InAl₃P₂Sb₂ (P4̄m2, No. 115), same cell size and shape as InGa₃P₂Sb₂ by evGW0@PBEsol -> calculated band-gap energy 1.72 eV
Mg2Ge2PAs3 (C2) by HSE06 -> calculated band-gap energy 1.78 eV
Lu3Y2GaN6 (P-6m2), on the lattice of Sc3Y2GaN6 by DSH -> calculated band-gap energy 2.56 eV
MgCd₃Te₃Se (Pm, No. 6) by r2SCANh+SOC -> calculated band-gap energy 1.58 eV
Ga₂AlBSb₄ (P3m1, No. 156) by LDA -> calculated band-gap energy 0.00 eV
Sn2ZrS3Se3 (P3m1), at 2 GPa by evGW0@r2SCAN -> calculated band-gap energy 1.32 eV
V₂Sn (I4/mmm, No. 139), (100)-plane biaxial strain: +2% by PBEsol -> calculated band-gap energy 0.00 eV
LuCdPO (R3̄m, No. 166) by HSE06 -> calculated band-gap energy 1.21 eV
Na3HF2 (Immm), +1.6% uniaxial strain along [001], other dimensions held by N12-SX -> calculated band-gap energy 5.86 eV
Rh₄Ni (I4/m, No. 87), external pressure of 5 GPa by LDA (VWN) -> calculated band-gap energy 0.00 eV
V₃Fe (Pm3̄n, No. 223), under biaxial strain of -2.25% in the (001) plane, other dimensions fixed by HSE06 -> calculated band-gap energy 0.00 eV
AlPTe₃Se (P1, No. 1) by r2SCAN -> calculated band-gap energy 0.56 eV
PdCo₈ (I4/mmm, No. 139), (001)-plane biaxial strain: +3% by HSE06 (remark: doubtful: it relaxed to a cell whose proportions differ from the given one's by over 8%) -> calculated band-gap energy 0.00 eV
CaYPt₂ (P4/mmm, No. 123), under uniaxial strain of -0.75% in the [001] direction by rSCAN -> calculated band-gap energy 0.00 eV
K₂ZrClI₃Br₂ (Cm, No. 8) by PBE0 (remark: doubtful: this method may have relaxed the cell to another structure than the given one) -> calculated band-gap energy 3.70 eV
Zr2NbC2N (I4/mmm) by HSE06 -> calculated band-gap energy 0.00 eV